Simulation summary

PBEsol predicts that orthorhombic Hf3Ti2In [Cmmm] has a wavenumber of the lowest-lying optical phonon at the Brillouin zone centre (negative if imaginary) of 97.26 cm^-1. PBEsol predicts that orthorhombic FeAl5 [Pmma] has a wavenumber of the lowest-lying optical phonon at the Brillouin zone centre (negative if imaginary) of 101.2 cm^-1. PBEsol predicts that rhombohedral RhPt3Pd3 [R-3] has a wavenumber of the lowest-lying optical phonon at the Brillouin zone centre (negative if imaginary) of 101.1 cm^-1. PBEsol predicts that Y3Cu4Si2 [C2/m] has a wavenumber of the lowest-lying optical phonon at the Brillouin zone centre (negative if imaginary) of 47.32 cm^-1. PBEsol gives Sc2SnO2 [I4/mmm] a wavenumber of the lowest-lying optical phonon at the Brillouin zone centre (negative if imaginary) of 64.90 cm^-1. PBEsol predicts that hexagonal Hf3IrAu2Al3 [P-62m] has a wavenumber of the lowest-lying optical phonon at the Brillouin zone centre (negative if imaginary) of 95.32 cm^-1. PBEsol predicts that tetragonal Ir3Ge [I4/mcm] has a wavenumber of the lowest-lying optical phonon at the Brillouin zone centre (negative if imaginary) of 74.76 cm^-1. PBEsol gives monoclinic Zr6C5 [C2/m] a wavenumber of the lowest-lying optical phonon at the Brillouin zone centre (negative if imaginary) of 185.1 cm^-1. PBEsol gives K2SrCd2O4 [C2/m] a wavenumber of the lowest-lying optical phonon at the Brillouin zone centre (negative if imaginary) of 72.97 cm^-1. PET-OMat-S+D3(BJ) (machine-learned potential) gives Ca2MgSbBi [Cmc21] a wavenumber of the lowest-lying optical phonon at the Brillouin zone centre (negative if imaginary) of 39.81 cm^-1. PBEsol predicts that orthorhombic KZrF5 [Immm] has a wavenumber of the lowest-lying optical phonon at the Brillouin zone centre (negative if imaginary) of 34.60 cm^-1. PBEsol predicts that tetragonal Ti2MnIn [P4/mmm] has a wavenumber of the lowest-lying optical phonon at the Brillouin zone centre (negative if imaginary) of 129.4 cm^-1. MACE-MPA-0 (machine-learned potential) gives CoCu2Al4 [Cm] a wavenumber of the lowest-lying optical phonon at the Brillouin zone centre (negative if imaginary) of 89.36 cm^-1. MACE-MPA-0 (machine-learned potential) predicts that monoclinic Ag4Zn [C2/m] has a wavenumber of the lowest-lying optical phonon at the Brillouin zone centre (negative if imaginary) of 72.16 cm^-1. PBEsol predicts that monoclinic CoPS (cobalt phosphosulfide) [P2_1/c] has a wavenumber of the lowest-lying optical phonon at the Brillouin zone centre (negative if imaginary) of 176.9 cm^-1. SevenNet-0 (machine-learned potential) predicts that trigonal InGaNAs [P3m1] has a wavenumber of the lowest-lying optical phonon at the Brillouin zone centre (negative if imaginary) of 61.18 cm^-1. LDA gives rhombohedral Sb2SSe2 [R-3m] a wavenumber of the lowest-lying optical phonon at the Brillouin zone centre (negative if imaginary) of 57.27 cm^-1. PBEsol gives tetragonal Zr4FeGa [P4/mcc] a wavenumber of the lowest-lying optical phonon at the Brillouin zone centre (negative if imaginary) of 68.08 cm^-1. PET-OMat-S (machine-learned potential) gives monoclinic IrNi5 [Cm] a wavenumber of the lowest-lying optical phonon at the Brillouin zone centre (negative if imaginary) of 106.6 cm^-1. PET-OMAD-S (machine-learned potential) gives trigonal ordered Rb0.5K2.5As [P3m1] a wavenumber of the lowest-lying optical phonon at the Brillouin zone centre (negative if imaginary) of 42.30 cm^-1. MACE-MPA-0 (machine-learned potential) predicts that LaIrAl2 [Cmcm] has a wavenumber of the lowest-lying optical phonon at the Brillouin zone centre (negative if imaginary) of 65.41 cm^-1. rev-vdW-DF2 predicts that rhombohedral CdSnSeTe [R3m] has a wavenumber of the lowest-lying optical phonon at the Brillouin zone centre (negative if imaginary) of 23.90 cm^-1. PBEsol predicts that monoclinic La6GeTe3S2 [C2/m] has a wavenumber of the lowest-lying optical phonon at the Brillouin zone centre (negative if imaginary) of 69.92 cm^-1. PBEsol gives monoclinic BiSb3Se6 [P2_1/m] a wavenumber of the lowest-lying optical phonon at the Brillouin zone centre (negative if imaginary) of 22.92 cm^-1.